Computed values

Q: What does harmonic transition-state theory on r2SCAN+rVV10//rev-vdW-DF2 give for HCHO* dissociation into HCO* + H* on the Mo(110) surface at an acac coverage of 2.3 nm⁻² (1.75 nm² cell, acac: acetylacetonate) (remark: the same calculation in rev-vdW-DF2 missed its lab check on clean surfaces' barriers; the layer has a lower arrangement that the search missed)?
A: The log10(kf/s⁻¹) at 200 °C is 8.4, the log10(kf/s⁻¹) at 300 °C is 9.2 and the log10(kf/s⁻¹) at 400 °C is 9.8.

Q: What does harmonic transition-state theory on optB88-vdW//rev-vdW-DF2 give for the reaction Ir(acac)(CO)2* + O* → Ir(acac)(CO)* + CO2* on Ir(211) precovered with 7.7 O per nm² (1.82 nm² cell, acac: acetylacetonate) (remark: the same calculation in rev-vdW-DF2 missed its lab check on clean surfaces' barriers; an adsorbed state may be short-lived; it may split as it lands; the path may rise further; only an estimate, as no saddle converged; may be too fast, as any rise to the separated fragments isn't counted)?
A: The base-10 logarithm of the per-site forward rate constant in s⁻¹ at 200 °C and unit coverages is 3.6, the base-10 logarithm of the per-site forward rate constant in s⁻¹ at 300 °C and unit coverages is 5.2 and the base-10 logarithm of the per-site forward rate constant in s⁻¹ at 400 °C and unit coverages is 6.4.